Simulation summary

compound & symmetry & method & remark & total energy relative to the CaF₂-type structure [meV atom⁻¹] \\
\hline
HfO2 & Pca21 & PW91 & doubtful: it includes the strain energy of another functional's geometry & -54.62 \\
anatase-type ZrO2 & I41/amd & rSCAN & doubtful: it includes the strain energy of another functional's geometry & -7.48 \\